amorphous HfO2 with 6.7 OH per nm², then with OH replaced by Cl at 3.3 per nm², recoil ejection of Hf from the surface, kick along the outward normal to the Hf atom, which has 5 Hf-O and 2 Hf-Cl bonds to the surface and lies 3.39 Å below the highest atom, 1.19 nm² cell at 0 K, one trajectory after a recoil of 15.57 eV, the departing fragment being the kicked atoms with any ligands that hung on them, less any that have broken away by r²SCAN molecular dynamics (remark: may be off, as the trajectory didn't conserve energy well; a learned potential made the glass) → magnetic moment within the departing fragment's atomic spheres (at 13.3 fs) 0.00 μB, magnetic moment within the departing fragment's atomic spheres (at 28.3 fs) 0.00 μB, magnetic moment within the departing fragment's atomic spheres (at 44.8 fs) 0.00 μB, magnetic moment within the departing fragment's atomic spheres (at 67.3 fs) 0.00 μB, magnetic moment within the departing fragment's atomic spheres (at 95.8 fs) 0.00 μB, magnetic moment within the departing fragment's atomic spheres (at 128.5 fs) 0.00 μB